First-principles data

DFT-r2SCAN run on substitutional gallium on an tantalum site in a-Ta75Si25, mean of the per-site values (remark: not checked against measurements; a learned potential made the glass; some hops end in hardly any well; only 2 sites gave a value; sites were chosen for an easy hop of the host's atom) finished: barrier to jump into a neighbouring Ta vacancy = 0.51 eV, vacancy-hop activation energy relative to Ta self-diffusion (migration barrier difference minus binding energy) = 0.18 eV
PBEsol on r2SCAN geometries run on Ge on Ta's site in amorphous Ta4N, mean over sites (remark: not checked against measurements; a learned potential made the glass; other atoms move most in some hops; some hops don't start from their lowest state; sites were chosen for an easy hop of the host's atom) finished: barrier to jump into a neighbouring Ta vacancy = 0.59 eV
DFT-r2SCAN run on La on Ta's site in amorphous Ta50N32O18, mean over sites (remark: not checked against measurements; a learned potential made the glass; only 2 sites gave a value; sites were chosen for an easy hop of the host's atom) finished: barrier to jump into a neighbouring Ta vacancy = 0.77 eV
RPBE on r2SCAN geometries run on Si on Ta's site in amorphous Ni50Ta50, mean over sites (remark: not checked against measurements; a learned potential made the glass; only 2 sites gave a value; sites were chosen for an easy hop of the host's atom) finished: barrier to jump into a neighbouring Ta vacancy = 0.54 eV